{"formula": "Pt-Cu compound Pt5Cu", "sg": "#65", "case": "(010) slab, thickness t = 11.6 Å", "xc": "BEEF-vdW", "vacuum work function [eV]": 5.86}
{"formula": "Sr-Mg-In compound Sr3MgIn", "sg": "#63", "case": "(001) slab, thickness t = 8.7 Å", "xc": "HISS", "vacuum work function [eV]": 2.95}
{"formula": "Au-In-Al compound Au3InAl", "sg": "#11", "case": "(010) slab, thickness t = 4.3 Å", "xc": "v2-sregTM", "vacuum work function [eV]": 4.39}
{"formula": "strontium gold arsenide SrAuAs", "sg": "#194", "case": "(11-20) slab, thickness t = 6.7 Å", "xc": "DFT (LDA)", "vacuum work function [eV]": 3.94}
{"formula": "V-Sn compound VSn", "case": "(10-11)-cut slab, approx. thickness 8 Å, Ge instead of the outermost Sn", "xc": "DFT (r2SCAN)", "remark": "doubtful", "vacuum work function [eV]": 4.37}
{"formula": "Pt-Ag compound Pt3Ag", "sg": "#166", "case": "(11-20) slab, thickness t = 6.9 Å", "xc": "r2SCAN+SOC", "vacuum work function [eV]": 4.65}
{"formula": "SrMgZnGe2", "sg": "I-4m2", "case": "(100) surface, 6.6 Å film", "xc": "hybrid DFT (HSE06)", "vacuum work function [eV]": 3.82}
{"formula": "hafnium titanium nitride HfTiN2", "sg": "#164", "case": "(10-10) slab, thickness t = 3.6 Å", "xc": "DFT (r2SCAN)", "vacuum work function [eV]": 3.45}